First-principles data

Q: What does r²SCAN give for Al3CuNi2 [P4/mmm, tetragonal]?
A: The near-Fermi-level density of states (DOS, window half-width ≈ 0.2 eV) is 0.308 states/eV per atom, the Hill shear modulus is 76.63 GPa, the polycrystalline Young's modulus (Hill) is 198.6 GPa, the C11 is 208.2 GPa, the C12 is 150.2 GPa and the C13 is 132.3 GPa.

Q: What does r²SCAN give for Zn4S2SeTe [I-42m]?
A: The total (electronic + ionic) dielectric constant is 9.6.

Q: What does r²SCAN give for ordered In0.5Ga0.5Te [Cm, monoclinic]?
A: The highest Γ-point phonon frequency of the simulation cell is 228.8 cm^-1.

Q: What does MS-PBEl give for WN (tungsten mononitride) [Pnma, orthorhombic] (remark: doubtful: it includes the strain energy of another functional's geometry)?
A: The relative energy vs. the Cm polymorph is 176.3 meV per atom.

Task: estimate the HSE result for In2SnS [I-42d].
Answer: V/N 31.0 Å³/atom

Task: estimate the HISS result for Sr2Y [R-3m].
Answer: computed band gap 0.00 eV

Task: estimate the GGA-PBEsol result for Cu6GaGe [P-6m2, hexagonal] (same cell size and shape as Cu6SnGe).
Answer: phonon-limited basal-plane resistivity at 300 K 10.05 uOhm cm, ρ_c (phonon-limited, 300 K) 8.104 uOhm cm, electron-phonon coupling constant λ 0.392 and electron mean free path at 300 K 9.948 nm

Task: estimate the DFT-LDA result for L10 IrMn ([110]–[001] shear strain: +5.4%).
Answer: near-Fermi-level density of states (DOS, window half-width ≈ 0.4 eV) 1.097 states/eV per atom, maximum spin magnetic moment on a single atom 2.236 Bohr magnetons, E(ε) − E(0) 29.57 meV per atom and shear stress 14.13 GPa